Calculated properties

Cleavage along a (111) plane doped with Ni at Cu sites in cubic copper (Cu) (Fm-3m, no. 225) (4.52 Ni per nm² or 1 per 4 primitive cells of the plane, neutral cell, cut between atomic planes 2.06 Å apart) was studied in r2SCAN+rVV10 on r2SCAN geometries (remark: not checked against measurements), where its W_sep(with Ni) − W_sep(pure) per Ni atom for rigid cleavage equals 0.29 eV, its peak cohesive stress in unrelaxed cleavage, approximated by the stress at r2SCAN's peak-stress opening equals 25.8 GPa and its estimated change in peak cohesive stress (σ_max − σ_max,pure)/σ_max,pure at the r2SCAN peak-traction opening equals 7.5 %.

Cleavage along a (110) plane doped with Ni at Fe sites in cubic elemental iron (Fe) (Im-3m, no. 229) (4.55 Ni per nm² or 1 per 4 primitive cells of the plane, neutral cell, cut between atomic planes 1.97 Å apart) was studied in r2SCAN on rescaled PBEsol geometries (remark: not checked against measurements), where its W_sep(with Ni) − W_sep(pure) per Ni atom for rigid cleavage equals -0.16 eV, its rigid-block cohesive strength estimated at the separation of maximum traction in PBEsol equals 32.9 GPa and its peak traction change Δσ_max/σ_max,0 relative to the pure crystal (estimated at the PBEsol peak opening) equals -0.5 %.